Simulation summary

Compound & Space group & Method & Formation enthalpy [eV per atom] \\
\hline
ScInS2 & R3m & MACE-MPA-0 (machine-learned potential) & -1.30 \\